First-principles data

CoPtSi2 (Pmc21), (010) surface, 17.7 Å film by DFT (LDA) => work function Φ 4.86 eV
Li2O3Si (Cmc21) by HSE06@PBE => computed band-gap energy 7.09 eV